DFT results

Crystal, Space group, Method, ab-plane effective electron mass [m0], me*[001] [m0]
K3Tl3VBr8, R-3m, r2SCAN+U+rVV10, 2.5, 3.1